{"compound": "α-cristobalite SiO2(101) with 4.9 F per nm²", "system": "surface O atom (bonded to 2 Si; 2.5 Å below the surface's top heavy atom; one of 16 alike)", "method": "PBEsol ΔSCF on r2SCAN+rVV10 geometries", "remark": "its lab check passed, but had no case like this", "O 1s binding energy (referenced to the vacuum level, calibrated to one measured line) [eV]": 539.15}